formula  symmetry  method  result
Ca2Pt4Al3Si  P-4m2  r²SCAN  imaginary part of the dielectric constant due to interband transitions at 0.5 eV 91; imaginary part of the dielectric constant due to interband transitions at 0.75 eV 52; imaginary part of the dielectric constant due to interband transitions at 1 eV 53; imaginary part of the dielectric constant due to interband transitions at 1.25 eV 45; imaginary part of the dielectric constant due to interband transitions at 1.5 eV 30; imaginary part of the dielectric constant due to interband transitions at 2 eV 13
Ba4 Hg3 Tl1  I4/mmm, #139  r²SCAN  imaginary part of the dielectric constant due to interband transitions at 3 eV 3.0; imaginary part of the dielectric constant due to interband transitions at 5 eV 3.5
PdAu6Sn  Amm2  r²SCAN  imaginary part of the dielectric constant due to interband transitions at 3 eV 9.0; imaginary part of the dielectric constant due to interband transitions at 5 eV 5.6
Ce1 Se3 Yb1  Cmcm, #63  r2SCAN+rVV10  imaginary part of the dielectric constant due to interband transitions at 0.5 eV 8.5; imaginary part of the dielectric constant due to interband transitions at 0.75 eV 3.7; imaginary part of the dielectric constant due to interband transitions at 1 eV 2.8; imaginary part of the dielectric constant due to interband transitions at 1.25 eV 3.2; imaginary part of the dielectric constant due to interband transitions at 1.5 eV 2.8; imaginary part of the dielectric constant due to interband transitions at 2 eV 4.9
Rh1 Y1 Zr2  Immm, #71  r²SCAN  imaginary part of the dielectric constant due to interband transitions at 0.5 eV 49; imaginary part of the dielectric constant due to interband transitions at 0.75 eV 47; imaginary part of the dielectric constant due to interband transitions at 1 eV 37; imaginary part of the dielectric constant due to interband transitions at 1.25 eV 28; imaginary part of the dielectric constant due to interband transitions at 1.5 eV 28; imaginary part of the dielectric constant due to interband transitions at 2 eV 21
Pd8 Se2 Te1  C2/m, #12  r²SCAN  imaginary part of the dielectric constant due to interband transitions at 0.5 eV 57; imaginary part of the dielectric constant due to interband transitions at 0.75 eV 44; imaginary part of the dielectric constant due to interband transitions at 1 eV 37; imaginary part of the dielectric constant due to interband transitions at 1.25 eV 34; imaginary part of the dielectric constant due to interband transitions at 1.5 eV 25; imaginary part of the dielectric constant due to interband transitions at 2 eV 17
Ca2Cu3AgSb4  P-4m2  r²SCAN  imaginary part of the dielectric constant due to interband transitions at 3 eV 18; imaginary part of the dielectric constant due to interband transitions at 5 eV 6.6
Bi2 Pd8 Se1  C2/m, #12  r²SCAN  imaginary part of the dielectric constant due to interband transitions at 3 eV 13; imaginary part of the dielectric constant due to interband transitions at 5 eV 6.3
Al3 Ca1 Pd3 Y2  Amm2, #38  r²SCAN  imaginary part of the dielectric constant due to interband transitions at 0.5 eV 78; imaginary part of the dielectric constant due to interband transitions at 0.75 eV 49; imaginary part of the dielectric constant due to interband transitions at 1 eV 30; imaginary part of the dielectric constant due to interband transitions at 1.25 eV 21; imaginary part of the dielectric constant due to interband transitions at 1.5 eV 14; imaginary part of the dielectric constant due to interband transitions at 2 eV 11
Ba2 Ir1 Pt1 Sn4  Amm2, #38  r²SCAN  imaginary part of the dielectric constant due to interband transitions at 0.5 eV 37; imaginary part of the dielectric constant due to interband transitions at 0.75 eV 29; imaginary part of the dielectric constant due to interband transitions at 1 eV 18; imaginary part of the dielectric constant due to interband transitions at 1.25 eV 13; imaginary part of the dielectric constant due to interband transitions at 1.5 eV 11; imaginary part of the dielectric constant due to interband transitions at 2 eV 12
Cu1 P2 Sr2  C2/m, #12  r²SCAN  imaginary part of the dielectric constant due to interband transitions at 3 eV 11; imaginary part of the dielectric constant due to interband transitions at 5 eV 6.6
B1 La1 N1 Pt1  P4/nmm, #129  r²SCAN  imaginary part of the dielectric constant due to interband transitions at 3 eV 6.9; imaginary part of the dielectric constant due to interband transitions at 5 eV 6.5
Au2 B1 Pd8  Imm2, #44  r²SCAN  imaginary part of the dielectric constant due to interband transitions at 0.5 eV 112; imaginary part of the dielectric constant due to interband transitions at 0.75 eV 55; imaginary part of the dielectric constant due to interband transitions at 1 eV 39; imaginary part of the dielectric constant due to interband transitions at 1.25 eV 30; imaginary part of the dielectric constant due to interband transitions at 1.5 eV 25; imaginary part of the dielectric constant due to interband transitions at 2 eV 19
LaPtGa  P-6m2  r²SCAN  imaginary part of the dielectric constant due to interband transitions at 0.5 eV 30; imaginary part of the dielectric constant due to interband transitions at 0.75 eV 53; imaginary part of the dielectric constant due to interband transitions at 1 eV 59; imaginary part of the dielectric constant due to interband transitions at 1.25 eV 20; imaginary part of the dielectric constant due to interband transitions at 1.5 eV 17; imaginary part of the dielectric constant due to interband transitions at 2 eV 11
Ag1 La2 Ni1  P4/mmm, #123  r²SCAN  imaginary part of the dielectric constant due to interband transitions at 3 eV 11; imaginary part of the dielectric constant due to interband transitions at 5 eV 6.9
O1 Zr6  P-31c, #163  r²SCAN  imaginary part of the dielectric constant due to interband transitions at 3 eV 16; imaginary part of the dielectric constant due to interband transitions at 5 eV 7.4
Nb2Pd4Au3  C2/m  r²SCAN  imaginary part of the dielectric constant due to interband transitions at 0.5 eV 50; imaginary part of the dielectric constant due to interband transitions at 0.75 eV 38; imaginary part of the dielectric constant due to interband transitions at 1 eV 36; imaginary part of the dielectric constant due to interband transitions at 1.25 eV 32; imaginary part of the dielectric constant due to interband transitions at 1.5 eV 33; imaginary part of the dielectric constant due to interband transitions at 2 eV 25
Ca3 Cu1 Ir1  Pmmn, #59  r²SCAN  imaginary part of the dielectric constant due to interband transitions at 3 eV 10; imaginary part of the dielectric constant due to interband transitions at 5 eV 3.9
Ag1 Br4 Pb1  P21/c, #14  r2SCAN+rVV10  imaginary part of the dielectric constant due to interband transitions at 0.5 eV 5.6; imaginary part of the dielectric constant due to interband transitions at 0.75 eV 6.7; imaginary part of the dielectric constant due to interband transitions at 1 eV 5.2; imaginary part of the dielectric constant due to interband transitions at 1.25 eV 4.9; imaginary part of the dielectric constant due to interband transitions at 1.5 eV 3.0; imaginary part of the dielectric constant due to interband transitions at 2 eV 1.8
ordered CaMg0.5Zn0.5  Cmcm, #63  r²SCAN  imaginary part of the dielectric constant due to interband transitions at 3 eV 3.7; imaginary part of the dielectric constant due to interband transitions at 5 eV 3.6
Ir1 S6 Ta2  C2/m, #12  r2SCAN+rVV10  imaginary part of the dielectric constant due to interband transitions at 0.5 eV 7.3; imaginary part of the dielectric constant due to interband transitions at 0.75 eV 2.0; imaginary part of the dielectric constant due to interband transitions at 1 eV 1.4; imaginary part of the dielectric constant due to interband transitions at 1.25 eV 2.3; imaginary part of the dielectric constant due to interband transitions at 1.5 eV 3.0; imaginary part of the dielectric constant due to interband transitions at 2 eV 4.1
Ba2Cu3GaSn4  P-4m2  r²SCAN  imaginary part of the dielectric constant due to interband transitions at 0.5 eV 71; imaginary part of the dielectric constant due to interband transitions at 0.75 eV 31; imaginary part of the dielectric constant due to interband transitions at 1 eV 18; imaginary part of the dielectric constant due to interband transitions at 1.25 eV 13; imaginary part of the dielectric constant due to interband transitions at 1.5 eV 14; imaginary part of the dielectric constant due to interband transitions at 2 eV 15
Al2 Cu3 Mg1  P4/mmm, #123  r²SCAN  imaginary part of the dielectric constant due to interband transitions at 3 eV 11; imaginary part of the dielectric constant due to interband transitions at 5 eV 5.0
Al8 Rh2 Ti1  Immm, #71  r²SCAN  imaginary part of the dielectric constant due to interband transitions at 3 eV 20; imaginary part of the dielectric constant due to interband transitions at 5 eV 14
Au1 Ca1 Rh1 Si2  I-4m2, #119  r²SCAN  imaginary part of the dielectric constant due to interband transitions at 0.5 eV 55; imaginary part of the dielectric constant due to interband transitions at 0.75 eV 51; imaginary part of the dielectric constant due to interband transitions at 1 eV 35; imaginary part of the dielectric constant due to interband transitions at 1.25 eV 24; imaginary part of the dielectric constant due to interband transitions at 1.5 eV 14; imaginary part of the dielectric constant due to interband transitions at 2 eV 9.0
YZrRu4  F-43m  r²SCAN  imaginary part of the dielectric constant due to interband transitions at 3 eV 13; imaginary part of the dielectric constant due to interband transitions at 5 eV 9.4
MgAgZn2  I-4m2  r²SCAN  imaginary part of the dielectric constant due to interband transitions at 0.5 eV 56; imaginary part of the dielectric constant due to interband transitions at 0.75 eV 102; imaginary part of the dielectric constant due to interband transitions at 1 eV 55; imaginary part of the dielectric constant due to interband transitions at 1.25 eV 31; imaginary part of the dielectric constant due to interband transitions at 1.5 eV 26; imaginary part of the dielectric constant due to interband transitions at 2 eV 23
Ca1 P4 U3  Cmmm, #65  r²SCAN  imaginary part of the dielectric constant due to interband transitions at 0.5 eV 24; imaginary part of the dielectric constant due to interband transitions at 0.75 eV 17; imaginary part of the dielectric constant due to interband transitions at 1 eV 9.8; imaginary part of the dielectric constant due to interband transitions at 1.25 eV 8.3; imaginary part of the dielectric constant due to interband transitions at 1.5 eV 8.5; imaginary part of the dielectric constant due to interband transitions at 2 eV 7.7
HgSn4Se8  R-3m  r2SCAN+rVV10  imaginary part of the dielectric constant due to interband transitions at 3 eV 9.0; imaginary part of the dielectric constant due to interband transitions at 5 eV 12
Bi1 Pd12 Sn3  P4/mmm, #123  r²SCAN  imaginary part of the dielectric constant due to interband transitions at 3 eV 12; imaginary part of the dielectric constant due to interband transitions at 5 eV 6.3
MgPt2Au  P4/mmm  r²SCAN  imaginary part of the dielectric constant due to interband transitions at 3 eV 12; imaginary part of the dielectric constant due to interband transitions at 5 eV 6.6
Co1 Sn1 U1  P-62m, #189  r²SCAN  imaginary part of the dielectric constant due to interband transitions at 3 eV 16; imaginary part of the dielectric constant due to interband transitions at 5 eV 10